Simulation summary

r²SCAN, from the optical spectrum gives MgAgAl (Imma) a ħω_p (Drude) of 5.46 eV.